First-principles data

4H-SiC, $\mathrm{La_{Si}}$, 4H polytype, quasi-cubic (k) Si site, charge -1, no free-carrier scattering, averaged over directions
functional: HSE06 (partly with r²SCAN force constants) + T-matrix and Boltzmann transport
remark: the same calculation in r2SCAN missed its lab check on dopants that give free carriers; the defect's scattering is probably a little low; from a small supercell, whose images affect the defect strongly
defect concentration at which κ$_{latt}$(300 K) is 10% below its defect-free value: 1.4e+18 cm^-3
defect concentration at which κ$_{latt}$(300 K) is 50% below its defect-free value: 2.7e+19 cm^-3

β-Ga2O3 (C2/m), N on O's site, threefold (two tetrahedral Ga neighbors) O site, charge +1, N relaxed off the site, no free-carrier scattering, averaged over directions
functional: r²SCAN + T-matrix and Boltzmann transport
remark: this method missed its lab check on dopants that give free carriers; the defect's scattering is probably a little low
defect concentration at which κ$_{latt}$(300 K) is 10% below its defect-free value: 9.2e+19 cm^-3

ZnInGaO$_4$ (No. 160), O vacancy, ordered model, (1 Ga + 3 Zn)-coordinated O site, neutral, averaged over directions
functional: r²SCAN + T-matrix and Boltzmann transport
remark: this method missed its lab check; the real, disordered material conducts heat much less well; a lower structure may have been missed; this charge state may not be the stable one
defect concentration at which κ$_{latt}$(300 K) is 10% below its defect-free value: 2.8e+19 cm^-3
defect concentration at which κ$_{latt}$(300 K) is 50% below its defect-free value: 6.3e+20 cm^-3

cubic BAs, $\mathrm{N_{As}}$, charge -1, 1 unpaired electron, N relaxed off the site, no free-carrier scattering
functional: PBEsol (partly with r²SCAN force constants) + T-matrix and Boltzmann transport
remark: the same calculation in r2SCAN missed its lab check on dopants that give free carriers; leaves out scattering by the defect's spin or reorientation; from a small supercell, whose images affect the defect strongly
defect concentration at which κ$_{latt}$(300 K) is 10% below its defect-free value: 5.8e+17 cm^-3
defect concentration at which κ$_{latt}$(300 K) is 50% below its defect-free value: 5.9e+18 cm^-3